First-principles data

| Formula | Functional | Grain boundary segregation free energy [eV] | Most negative segregation energy [eV] | Volume increase per atom of solute in solid solution [Å3] |
|---|---|---|---|---|
| Sr-doped Al at 550 K | DFT (r2SCAN) | -1.71 | -2.55 | 25.8 |